DFT results

Q: What does GFN1-xTB (tight binding) give for 2H-SiC in P63mc (+1% biaxial strain in the (0001) plane, other dimensions held)?
A: The strain energy is 3.575 meV/atom and the direction-averaged in-plane stress σ_ip (positive for tension) is 4.958 GPa.

Q: What does GGA-PBEsol give for Zn2SSe in R3m (+1.6% uniaxial strain along [0001])?
A: The strain energy is 1.660 meV/atom and the axial stress under uniaxial loading (tensile positive) is 1.730 GPa.

Q: What does GFN1-xTB (tight binding) give for Ti4CN3 in Cmmm (+1% biaxial (100) strain at constant perpendicular cell length)?
A: The strain energy is 3.780 meV/atom and the direction-averaged in-plane stress σ_ip (positive for tension) is 5.383 GPa.

Task: estimate the PET-OMat-S (machine-learned potential) result for TiO2 (titanium oxide) in Pnma (biaxial ε_∥ = +1.5%, (001) plane).
Answer: strain energy 0.935 meV/atom and direction-averaged in-plane stress σ_ip (positive for tension) 0.770 GPa

Q: What does GGA-PBE give for Li4In3GaSe8 (lithium indium gallium selenide) in R3m (biaxial ε_∥ = +1%, (0001) plane)?
A: The strain energy is 1.089 meV/atom and the direction-averaged in-plane stress σ_ip (positive for tension) is 0.734 GPa.

Task: estimate the MACE-MPA-0 (machine-learned potential) result for CrWN2 (chromium tungsten nitride) in Pmm2 (+2% strain along [010], no Poisson relaxation).
Answer: strain energy 6.166 meV/atom and axial stress under uniaxial loading (tensile positive) 10.71 GPa

Q: What does GGA-PBEsol give for CdGa2O4 spinel (biaxial ε_∥ = -1%, (001) plane)?
A: The strain energy is 1.339 meV/atom and the direction-averaged in-plane stress σ_ip (positive for tension) is -1.615 GPa.

Task: estimate the GFN1-xTB (tight binding) result for laitakarite (Bi4Se3) in R-3m (biaxial ε_∥ = +3%, (11-20) plane).
Answer: strain energy 15.78 meV/atom and direction-averaged in-plane stress σ_ip (positive for tension) 2.628 GPa

Task: estimate the GGA-PBEsol result for hexagonal La2O3 in P-3m1 (-0.75% uniaxial strain along [1-100]).
Answer: strain energy 0.277 meV/atom and axial stress under uniaxial loading (tensile positive) -0.729 GPa

Task: estimate the MACE-MPA-0 (machine-learned potential) result for ReMn5Pt2 in Amm2 (-1.6% uniaxial strain along [001]).
Answer: strain energy 2.236 meV/atom and axial stress under uniaxial loading (tensile positive) -3.305 GPa

Q: What does PET-OMAD-S (machine-learned potential) give for Cs6OCl4 in R-3c (ε_[11-20] = +0.8%, uniaxial)?
A: The strain energy is 0.119 meV/atom and the axial stress under uniaxial loading (tensile positive) is 0.126 GPa.

Task: estimate the GFN1-xTB (tight binding) result for zinc-blende GaAs in F-43m (biaxial ε_∥ = +2%, (001) plane).
Answer: strain energy 4.703 meV/atom and direction-averaged in-plane stress σ_ip (positive for tension) 1.533 GPa

Q: What does r²SCAN give for Ti3InN in Pm-3m (+1.5% uniaxial strain along [110])?
A: The strain energy is -1.671 meV/atom and the axial stress under uniaxial loading (tensile positive) is 0.115 GPa.

Task: estimate the r²SCAN result for Sr2MgWO6 (strontium magnesium tungsten oxide) in I4/m (biaxial ε_∥ = -1%, (001) plane).
Answer: strain energy 1.969 meV/atom and direction-averaged in-plane stress σ_ip (positive for tension) -2.590 GPa

Q: What does MEAM (force field) give for Pd2Co3 intermetallic in R-3m (biaxial ε_∥ = -0.8%, (001) plane)?
A: The strain energy is 1.765 meV/atom and the direction-averaged in-plane stress σ_ip (positive for tension) is -2.840 GPa.

Task: estimate the PET-MAD-S 1.6 (machine-learned potential) result for HfTiGeSi3 in C2 (+2.4% biaxial strain in the (001) plane).
Answer: strain energy 13.29 meV/atom and direction-averaged in-plane stress σ_ip (positive for tension) 5.425 GPa

Q: What does PET-OMat-S (machine-learned potential) give for cuprite (Cu2O) (+4.5% [001]/[110] shear strain)?
A: The strain energy is -0.661 meV/atom and the σ_shear is -0.498 GPa.

Q: What does rigid-ion Morse (force field) give for MgZnO2 (magnesium zinc oxide) in R3m (+3% biaxial (0001) strain at constant perpendicular cell length)?
A: The strain energy is 19.35 meV/atom and the direction-averaged in-plane stress σ_ip (positive for tension) is 8.123 GPa.

Task: estimate the r2SCAN+rVV10 result for Ge4Se3Te in Pm (-3.6% biaxial (001) strain at constant perpendicular cell length).
Answer: strain energy 22.16 meV/atom and direction-averaged in-plane stress σ_ip (positive for tension) -4.208 GPa

Task: estimate the GGA-PBEsol result for an ultrathin sheet of BiSbS3 (-0.75% in-plane uniaxial strain perpendicular to the shortest lattice vector).
Answer: strain energy 0.359 meV/atom and in-plane uniaxial stress (+ tensile, − compressive) -0.537 N/m

Task: estimate the PET-MAD-S 1.6 (machine-learned potential) result for CdZnTe2 (cadmium zinc telluride) in P3m1 (+1% biaxial (0001) strain at constant perpendicular cell length).
Answer: strain energy 1.775 meV/atom and direction-averaged in-plane stress σ_ip (positive for tension) 0.878 GPa

Q: What does PET-OMat-S (machine-learned potential) give for CuCd in Pm-3m (+1.5% biaxial strain in the (001) plane)?
A: The strain energy is 0.903 meV/atom and the direction-averaged in-plane stress σ_ip (positive for tension) is 0.634 GPa.

Task: estimate the PET-MAD-S 1.6 (machine-learned potential) result for W2MoO9 in P-3m1 (-0.75% biaxial strain in the (0001) plane).
Answer: strain energy 1.384 meV/atom and direction-averaged in-plane stress σ_ip (positive for tension) -2.121 GPa

Q: What does PET-OMAD-S (machine-learned potential) give for HfTi3N2 (hafnium titanium nitride) in Pmn2_1 (biaxial ε_∥ = -2.4%, (001) plane)?
A: The strain energy is 7.361 meV/atom and the direction-averaged in-plane stress σ_ip (positive for tension) is -4.562 GPa.

Task: estimate the MACE-MPA-0 (machine-learned potential) result for BaMo6S8 (barium molybdenum sulfide) in R-3 (biaxial ε_∥ = -1.5%, (0001) plane).
Answer: strain energy 2.477 meV/atom and direction-averaged in-plane stress σ_ip (positive for tension) -1.383 GPa

Q: What does PET-OMAD-S (machine-learned potential) give for Sc2SeTe2 in P-6m2 (biaxial ε_∥ = -2%, (0001) plane)?
A: The strain energy is 11.36 meV/atom and the direction-averaged in-plane stress σ_ip (positive for tension) is -3.209 GPa.

Task: estimate the SevenNet-0 (machine-learned potential) result for ZrWC2 (zirconium tungsten carbide) in P-6m2 (ε_[1-100] = +1.2%, uniaxial).
Answer: strain energy 1.180 meV/atom and axial stress under uniaxial loading (tensile positive) 2.631 GPa

Q: What does PET-OMat-S (machine-learned potential) give for NbTi3O8 (niobium titanium oxide) in C2/m (biaxial ε_∥ = +0.75%, (001) plane)?
A: The strain energy is 1.085 meV/atom and the direction-averaged in-plane stress σ_ip (positive for tension) is 2.073 GPa.

Task: estimate the MACE-MPA-0 (machine-learned potential) result for La2Sc2SnSi in I4mm (-0.5% biaxial strain in the (001) plane).
Answer: strain energy 0.444 meV/atom and direction-averaged in-plane stress σ_ip (positive for tension) -0.533 GPa

Q: What does GGA-PBE give for YInGa2O6 (yttrium indium gallium oxide) in Cm (ε_[100] = -2.4%, uniaxial)?
A: The strain energy is 2.808 meV/atom and the axial stress under uniaxial loading (tensile positive) is -2.729 GPa.

Q: What does vdW-DF-cx give for K2PdC2 in P-3m1 (+2.4% uniaxial strain along [0001])?
A: The strain energy is 10.54 meV/atom and the axial stress under uniaxial loading (tensile positive) is 5.616 GPa.

Q: What does PET-OMAD-S (machine-learned potential) give for HfZrNb3CN4 in Imm2 (-2% biaxial strain in the (001) plane)?
A: The strain energy is 13.74 meV/atom and the direction-averaged in-plane stress σ_ip (positive for tension) is -9.858 GPa.